Computed values

| Formula | Symmetry | Method | Result |
|---|---|---|---|
| LaSb$_{2}$O$_{4}$I | P4/mmm | r2SCAN | ΔE$_{f}$ -2.08 eV/atom |
| Ti$_{2}$Nb$_{4}$C$_{3}$ | P$\bar{3}$m1 | HSE06 | calculated VBM–CBM gap 0.00 eV |